Simulation summary

Formula  Case  Functional  Electronic density of states near the Fermi level (within about 0.2 eV) [states/eV per atom]
CuAgCaSi<sub>2</sub>  (100)-oriented film, ca. 8 Å thick  HISS  0.240